Computed values

PET-OMAD-S (machine-learned potential) predicts that AlTaO4 (Cmmm) (+3.6% shear strain between [100] and [001]) has a min. optical phonon freq. at Γ (imag. as negative) of 107.0 cm-1. MACE-MPA-0 (machine-learned potential) predicts that ditantalum pentoxide (Ta2O5) (I4/mmm) (remark: doubtful) has a total energy with respect to the Pmm2 structure of 82.05 meV/atom. PBE+D3(BJ) predicts that 1T-titanium(IV) selenide (-2.4% biaxial strain in the (0001) plane) has a strain component in the direction normal to (0001) of 1.425 %. DFT-PBEsol gives ZnCdSeTe (P3m1) (+0.8% uniaxial strain along [11-20]) a mean atomic volume of 28.1 Å³/atom.